| Formula | System | Theory | Remark | Core-level Hf 4f7/2 binding energy (from the vacuum level of the adsorbate-free surface, calibrated to one measured line) [eV] |
|---|---|---|---|---|
| pristine (001) facet of m-HfO₂ | surface Hf atom (bonded to 6 O; 0.9 Å below the adsorbate-free surface's top heavy atom) beside reacted HBr (split into Br (on Hf) and H (on O)), θ = 0.95 nm⁻² | HSE06 ΔSCF on r2SCAN+rVV10 geometries | its lab check passed, but had no case like this; the surface is metastable, as it has a lower form; its calibration, in a metal, may not carry over; other products may be lower; less sure for a transition metal in a compound | 22.14 |